Calculated properties

We ran r2SCANh on CuBeO$_{2}$ (copper beryllium oxide) (P4$_{2}$/mmc) and found that its ΔE$_{f}$ is -1.88 eV per atom.
We ran DFT (r2SCAN) on the (110) surface of Ta-W compound Ta$_{3}$W (P4/nmm) and found that its γ$_{surf}$ is 2.76 J/m².
When Zn$_{2}$VO(PO$_{4}$)$_{2}$ (I4cm) is calculated with r2SCAN+U+rVV10, the theoretical band gap is 3.05 eV.
We ran DFT (r2SCAN) on HfNb$_{3}$S$_{2}$ (hafnium niobium sulfide) (Pmma) and found that its V/N is 18.3 Å^3/atom.